Simulation summary

Q: What does VASP (PBEsol) give for C-doped GaP (10^17 cm⁻³) grown at 900 °C with an anion share of 0?
A: The log10 of the hole concentration in cm⁻³ is 16.98 and the thermodynamic supersaturation is 0.203 eV.

Q: What does VASP (PBEsol with hybrid band edges) give for SnO, doped with 10^19.7 cm⁻³ Na, grown at 475 °C with anion share 1?
A: The log10 of the hole concentration in cm⁻³ is 19.61, the log10 of the compensating charge density in e/cm³ is 15.52 and the thermodynamic supersaturation is 0.290 eV.